First-principles data

silica [C2] | PBEsol (remark: doubtful: it includes the strain energy of another functional's geometry) | formation energy -2.8 eV/atom; vs measured: SiO2 (α-quartz, P3121): formation enthalpy = -911 kJ/mol (298 K)
Li3SbTe4 [Fmm2] | PBE+D3 | calculated VBM–CBM gap 0.7 eV